Calculated properties

## TiTaN2 (space group I41/amd, No. 141)
PBE results
transverse speed of sound in a polycrystal: 3.950 km/s
elastic Debye temperature: 603.6 K

## tetragonal zirconium oxide sulfide, under biaxial strain of -0.75% in the (001) plane
PBE results
strain normal to the (001) plane: 0.583 %

## Cd3SSeTe (space group P3m1)
r2SCAN results
hole mass (harmonic mean over directions): 0.241 m_e

## MoSeTe, two-dimensional crystal, lattice parameters set to HfSeTe values
PBEsol results
remark: doubtful
work function: 4.95 eV

## In4Te2SeS (space group P3m1, No. 156)
PBE+D3(BJ) results
energy of formation: -0.37 eV per atom

## ZrPtS4 (space group P2/m, No. 10)
PBE+D3(BJ) results
lattice constant a: 5.625 Å
lattice constant b: 3.609 Å
lattice constant c: 5.825 Å
density: 5.829 g/cm³
mean distance to the nearest neighbour: 2.449 Å
β of the conventional cell: 92.94 °

## Si2AsP, two-dimensional crystal, -2% in-plane biaxial strain
PBE results
ionization potential: 5.49 eV

## LiNbCl3 (space group P63/mmc, No. 194)
PBE results
remark: doubtful
density of states within about 0.2 eV of the Fermi level: 0.469 states/eV per atom

## TmFe2Sb2 (space group P4/nmm, No. 129)
PBE results
volume: 19.5 Å³ per atom

## HfMoSe3Te (space group P3m1, No. 156), shear strain of +1.12% between the [11-20] and [0001] directions
optB88-vdW results
theoretical band gap: 0.00 eV

## wurtzite aluminium nitride (space group P63mc, No. 186), (0001) plane strained biaxially by +1.5%, remaining dimensions unchanged
SevenNet-l3i5 (machine-learned potential) results
energy relative to the unstrained cell: 7.283 meV/atom
mean in-plane stress, positive in tension: 7.091 GPa

## Cr7CdO12 (space group Im-3, No. 204)
PBE+U results
volume: 10.4 Å³ per atom

## InNbO4 (indium orthoniobate) (space group Cmmm, No. 65)
LDA results
hole mass (harmonic mean over directions): 1.835 m_e

## Al3Sn (space group I4/mmm, No. 139)
PBEsol results
lowest optical phonon at the zone centre (negative if imaginary): 102.5 cm⁻¹

## chalcopyrite magnesium silicon nitride
PET-OMat-S+D3(BJ) (machine-learned potential) results
energy relative to the Pna21 structure: 27.75 meV/atom

## alpha-NaFeO2-type lithium nickel dioxide, (0001) plane strained biaxially by +1.5%, remaining dimensions unchanged
PBE results
mean Fermi velocity: 1.512 10⁵ m/s
spin polarisation near the Fermi level: 99.95 %
largest spin moment on one atom: 0.768 μB
energy relative to the unstrained cell: 3.882 meV/atom
mean in-plane stress, positive in tension: 5.221 GPa

## Ag2MnF4 (space group Fmmm)
PBEsol results
net moment: 0.00 μB per atom

## WCo2 (space group Fd-3m, No. 227)
PBE results
net moment: 0.26 μB per atom

## GeSi4 (space group Cm, No. 8), under biaxial strain of +1% in the (100) plane
PBE results
volume: 21.4 Å³ per atom

## ZrTi3Si4 (space group Cmc21), +1.5% biaxial strain in the (100) plane
r2SCAN results
volume: 15.8 Å³ per atom

## Ti3Co3Ge2Si (space group P-62m, No. 189)
PW91 results
net moment: 0.03 μB per atom

## Ge2STe (space group Pm, No. 6), under biaxial strain of -1% in the (001) plane
MACE-MPA-0 (machine-learned potential) results
volume: 24.8 Å³ per atom

## Zr3Ti4N7 (space group C2/m), +0.8% uniaxial strain along [001]
r2SCAN+SOC results
density of states within about 0.4 eV of the Fermi level: 0.396 states/eV per atom

## PdCo5 (space group P-6m2, No. 187), (11-20) plane strained biaxially by +2.4%, remaining dimensions unchanged
PBE results
net moment: 1.46 μB per atom